Al1 Ga5 Zn6 (C2/m, monoclinic) | DFT (r2SCAN) | unscreened plasma energy of free electrons: 9.84 eV | least unscreened plasma energy over polarisations: 7.56 eV | lowest plasmon: 13.56 eV | plasmonic quality −ε1/ε2 at 633 nm: 0.66 | sunlight absorbed by an opaque piece: 17 % | daylight through a 10 nm film: 9 %
AgCu2InF8 (I-4) | r2SCAN+U | energy above hull: 86 meV/atom | density: 5.52 g/cm³
Bi2 Ir1 Ti4 (I4/mcm, tetragonal) | DFT (r2SCAN) | volume: 21 Å³ per atom
BaNiAs (P213) | DFT (r2SCAN) | field gradient Vzz (Ba): -5.41 ×10²¹ V/m² | field gradient's asymmetry (Ba): 0.00 | quadrupole coupling size (Ba): 30.9 MHz | highest NQR line (Ba): 15.4 MHz | field gradient Vzz (Ni): 2.08 ×10²¹ V/m² | field gradient's asymmetry (Ni): 0.00
Mg2 Ni1 Pt1 (I4/mmm, tetragonal) | DFT (r2SCAN) | states at Fermi level with spin-orbit coupling: 0.25 per eV per atom | cohesive energy with spin-orbit coupling: 3.80 eV/atom
Ni3Zn2Sn2 (R3m) | DFT (r2SCAN) (remark: metallic, and in good metals electrons carry most of the heat) | bulk over shear modulus: 3.85 | longitudinal sound speed: 4.50 km/s | transverse sound speed: 1.98 km/s | mean sound speed: 2.23 km/s | Debye temperature: 270 K | minimum lattice thermal conductivity: 0.78 W/(m K)
In1 Pd1 Pt2 (P4/mmm, tetragonal) | DFT (r2SCAN) | states at Fermi level with spin-orbit coupling: 0.78 per eV per atom
Ba3 Ga2 O8 Zr1 (P-3m1, trigonal) | DFT (r2SCAN) | bulk over shear modulus: 1.94 | longitudinal sound speed: 5.52 km/s | transverse sound speed: 3.05 km/s | mean sound speed: 3.40 km/s | Debye temperature: 404 K | minimum lattice thermal conductivity: 1.0 W/(m K)